Computed values

1. tetragonal CaGa2Ge in P4/mmm, #123: OFR2 electronic DOS in a window of about ±0.4 eV centered on the Fermi energy 0.417 states/eV per atom
2. ScFe4P2 in P42/mnm: LDA net magnetic moment μ 0.24 μB/atom